First-principles data

We ran r2SCAN on orthorhombic CuS4V2 (Imm2) (at 20 GPa) (remark: without LO-TO splitting) and found that its maximum zone-center phonon frequency (no LO-TO splitting) is 507 cm-1.
We ran HSE12 on hexagonal B4TiY (P6/mmm) (remark: without LO-TO splitting) and found that its maximum zone-center phonon frequency (no LO-TO splitting) is 835 cm-1.
When monoclinic InLi2S3SeY (Pm) is calculated with PBEsol (remark: without LO-TO splitting), the maximum zone-center phonon frequency (no LO-TO splitting) is 308 cm-1.
When rhombohedral tin telluride (R-3m) is calculated with optPBE-vdW (remark: without LO-TO splitting), the maximum zone-center phonon frequency (no LO-TO splitting) is 160 cm-1.
When tetragonal CoGa3Ni2 (P4/mmm) (at 6 GPa) is calculated with HSE06 (remark: without LO-TO splitting), the maximum zone-center phonon frequency (no LO-TO splitting) is 252 cm-1.
We ran HSE06 on tetragonal Br2Cl4HfRb2 (I4/m) (remark: without LO-TO splitting) and found that its maximum zone-center phonon frequency (no LO-TO splitting) is 309 cm-1.
We ran r2SCAN on rhombohedral MnO2Pd (R-3m) (remark: without LO-TO splitting) and found that its maximum zone-center phonon frequency (no LO-TO splitting) is 581 cm-1.
When trigonal HgMgSe2 (P3m1) is calculated with PBEsol (remark: without LO-TO splitting), the maximum zone-center phonon frequency (no LO-TO splitting) is 289 cm-1.